Formula & System & Functional & Remark & Infrared intensity I⊥ (per cell, field perpendicular to the surface plane) [km/mol] \\
\hline
alpha-cristobalite SiO2 (101) surface carrying 4.9 × 10¹⁴ single silanols/cm² & band of the symmetric C-H stretch of CH3 bonded to N (6 modes per cell) at the reacting site after the step Mg-O-H* + Hf(NMe2)4 → Mg-O-Hf(NMe2)3* + HNMe2 (earlier: MgCp2 binds at O-H and loses Cp as CpH, then H2O replaces the grafted group's Cp with OH, releasing CpH), 1.6 nm² cell & rev-vdW-DF2 & not checked against measurements; the product may have lower forms & 150 \\